DFT results

[MS-PBEl] TaV2Si6 [C222]: volume = 13.3 Å³ per atom
[PBEsol] Sc₂GaP [R3̄m, No. 166]: resistivity times mean free path, ρλ (mean over directions) = 15.94 10⁻¹⁶ Ω m², resistivity times mean free path, ρλ (in the basal plane) = 13.89 10⁻¹⁶ Ω m², resistivity times mean free path, ρλ (along c) = 22.57 10⁻¹⁶ Ω m², Poisson's ratio (Hill average) = 0.304, longitudinal speed of sound in a polycrystal = 5.564 km/s, transverse speed of sound in a polycrystal = 2.952 km/s
[PET-OMat-S (machine-learned potential)] In₄AsPSb₂ [Cm, No. 8], shear strain of +2.4% between the [010] and [100] directions: lowest optical phonon at the zone centre (negative if imaginary) = 33.87 cm⁻¹
[r2SCAN-L] In₂AlN₃ [I4̄m2, No. 119], (001) biaxial strain, ε = -0.75%: volume = 13.7 Å³ per atom
[optB86b-vdW] ZrTiTa₂Mo₆ [Amm2, No. 38], (001) biaxial strain, ε = -1.5%: density of states within about 0.2 eV of the Fermi level = 0.845 states/eV per atom
[HSE12s] Cr₂Ru [Fd3̄m, No. 227]: calculated band gap = 0.00 eV
[r²SCAN] ScGaY₂N₄ [Cmmm, No. 65]: volume = 12.9 Å³ per atom
[HSE06] CaPtAs₂O₈ [C2/m, No. 12], (001) plane strained biaxially by +2%, remaining dimensions unchanged: calculated band gap = 3.11 eV